Simulation summary

* AsO2 (arsenic dioxide) in Pnma: r2SCAN+rVV10 mass density 4.42 g cm⁻³, decomposition energy (negative if stable) -5 meV per atom, cohesive energy Ec 4.20 eV atom⁻¹
* elpasolite Cs2NaSbCl6: r2SCAN+rVV10 mass density 3.40 g cm⁻³, decomposition energy (negative if stable) -4 meV per atom, cohesive energy Ec 3.20 eV atom⁻¹
* RbNaNiAs2 in Cmcm: DFT (r2SCAN) mass density 4.36 g cm⁻³, decomposition energy (negative if stable) -19 meV per atom, cohesive energy Ec 2.96 eV atom⁻¹
* NiPd2F6 in P42/mnm: r2SCAN+U mass density 5.45 g cm⁻³, decomposition energy (negative if stable) 16 meV per atom
* Tl4ICl3 in Pm: r2SCAN+rVV10 mass density 6.82 g cm⁻³, decomposition energy (negative if stable) 33 meV per atom, cohesive energy Ec 2.91 eV atom⁻¹
* Rb2Mn3Cl12 in Fmmm: DFT (PBE) mass density 2.65 g cm⁻³, decomposition energy (negative if stable) 94 meV per atom, cohesive energy Ec 2.96 eV atom⁻¹, density of states at the Fermi level 0.11 per eV per atom
* MnAsO4 (manganese(III) arsenate) in Cmmm: r2SCAN+U mass density 5.31 g cm⁻³, decomposition energy (negative if stable) 20 meV per atom
* ZnMn2S4 in Fd-3m: DFT (r2SCAN) mass density 3.90 g cm⁻³, decomposition energy (negative if stable) 39 meV per atom, cohesive energy Ec 3.72 eV atom⁻¹, density of states at the Fermi level 0.43 per eV per atom
* Sc2Cr4Ge5 in Ibam: DFT (r2SCAN) mass density 6.29 g cm⁻³, decomposition energy (negative if stable) -6 meV per atom, cohesive energy Ec 4.13 eV atom⁻¹, density of states at the Fermi level 0.43 per eV per atom
* Cs3InH6 in C2/m: DFT (r2SCAN) mass density 4.04 g cm⁻³, decomposition energy (negative if stable) 19 meV per atom, cohesive energy Ec 2.04 eV atom⁻¹
* NaLiPb2F6 in R3: r2SCAN+rVV10 mass density 6.81 g cm⁻³, decomposition energy (negative if stable) 35 meV per atom, cohesive energy Ec 4.18 eV atom⁻¹
* Li7Pr2C in P21/m: r2SCAN+rVV10 mass density 2.51 g cm⁻³, decomposition energy (negative if stable) 15 meV per atom, density of states at the Fermi level 0.51 per eV per atom
* AgBiS2 (silver bismuth disulfide) in R-3m: DFT (PBE) mass density 7.00 g cm⁻³, decomposition energy (negative if stable) 23 meV per atom, cohesive energy Ec 3.03 eV atom⁻¹ [measured: AgBiS2 (matildite, P-3m1): density = 6.9 g/cm³ (measured density)]
* LaPtAsO6 in P312: DFT (r2SCAN) mass density 7.18 g cm⁻³, decomposition energy (negative if stable) 54 meV per atom, cohesive energy Ec 5.17 eV atom⁻¹
* SiB2O5 in I-4: DFT (PBE) mass density 1.07 g cm⁻³, decomposition energy (negative if stable) 23 meV per atom, cohesive energy Ec 6.59 eV atom⁻¹
* LiLuI4 in P2/c: r2SCAN+rVV10 mass density 5.35 g cm⁻³, decomposition energy (negative if stable) 35 meV per atom, cohesive energy Ec 3.45 eV atom⁻¹
* CsMnO4 (caesium permanganate) in Pnma: DFT (r2SCAN) mass density 3.64 g cm⁻³, decomposition energy (negative if stable) -2 meV per atom, cohesive energy Ec 4.14 eV atom⁻¹ [measured: density = 3.597 g/cm³ (orthorhombic)]
* Ba3Au2O4Br2 in I4/mmm: rev-vdW-DF2 mass density 7.52 g cm⁻³, decomposition energy (negative if stable) 60 meV per atom, density of states at the Fermi level 0.10 per eV per atom
* Cu3W2Cl9 in P1: r2SCAN+rVV10 mass density 5.01 g cm⁻³, decomposition energy (negative if stable) 62 meV per atom, cohesive energy Ec 3.75 eV atom⁻¹
* Ba2Yb2Bi2O in I4/mmm: r2SCAN+rVV10 mass density 8.24 g cm⁻³, decomposition energy (negative if stable) -44 meV per atom, cohesive energy Ec 4.20 eV atom⁻¹, density of states at the Fermi level 0.20 per eV per atom
* MgBeH4 in I41/amd: DFT (r2SCAN) mass density 1.26 g cm⁻³, cohesive energy Ec 2.65 eV atom⁻¹
* Fe2CoZnC in P4/mmm: DFT (PBE) mass density 7.76 g cm⁻³, decomposition energy (negative if stable) 50 meV per atom, cohesive energy Ec 4.76 eV atom⁻¹, density of states at the Fermi level 0.68 per eV per atom
* Fe2O3 (iron sesquioxide) in P42/m: r2SCAN+U mass density 3.33 g cm⁻³, decomposition energy (negative if stable) 137 meV per atom [measured: Fe2O3 (trigonal, R-3c): density = 5240 kg/m³ (293 K)]
* SrPaTaO6 in P-6c2: DFT (r2SCAN) mass density 6.86 g cm⁻³, decomposition energy (negative if stable) 110 meV per atom, cohesive energy Ec 7.14 eV atom⁻¹
* Ni3Ga in Fm-3m: DFT (r2SCAN) mass density 9.22 g cm⁻³, decomposition energy (negative if stable) 56 meV per atom, cohesive energy Ec 4.42 eV atom⁻¹, density of states at the Fermi level 0.70 per eV per atom
* LaCuCdAs2 in P3m1: r2SCAN+rVV10 mass density 6.76 g cm⁻³, cohesive energy Ec 3.96 eV atom⁻¹
* Fe6SiAs2 in P-62m: DFT (PBE) mass density 7.72 g cm⁻³, cohesive energy Ec 4.59 eV atom⁻¹, density of states at the Fermi level 0.81 per eV per atom
* Au2CrO4 in I41/amd: r2SCAN+U mass density 7.18 g cm⁻³, decomposition energy (negative if stable) 139 meV per atom
* NbPtBe in P-62m: DFT (r2SCAN) mass density 12.01 g cm⁻³, cohesive energy Ec 5.91 eV atom⁻¹, density of states at the Fermi level 0.738 per eV per atom
* WTcBr6 in P-31m: r2SCAN+U+rVV10 mass density 5.54 g cm⁻³, decomposition energy (negative if stable) 25 meV per atom
* CsNpO4 in P21/c: DFT (r2SCAN) mass density 6.37 g cm⁻³, cohesive energy Ec 5.36 eV atom⁻¹
* MgV2F6 in P21: r2SCAN+U mass density 3.72 g cm⁻³, decomposition energy (negative if stable) 43 meV per atom